Calculated properties

With PBEsol, we obtain for the aluminum interstitial in 4H-carborundum (space group P63mc) (polytype 4H, total charge Q = +1) (remark: from a small supercell, whose images affect the defect strongly) a d(Al–C) to the closest C atom of 1.84 Å, a bond-stretching force constant k between Al and its nearest C neighbor of 16.5 eV/Å², an Al–C distance to the 2nd nearest C atom of 1.88 Å, a radial Al–C force constant kr (2nd closest neighbouring C atom) of 13.3 eV/Å², a d(Al–C) for the 3rd–4th nearest C atoms of 1.96 Å and a spring constant for stretching between aluminum and the 3rd to 4th closest carbon atoms of 7.7 eV/Å².